Calculated properties

1. Zn₈SeTe₇ (Cm), neutral tellurium-site vacancy (site 2 of 5), 32-atom cell: GW (G0W0 from r²SCAN) computed max. energy gap near EF 1.964 eV, computed HOMO-LUMO energy gap ΔEHL 1.964 eV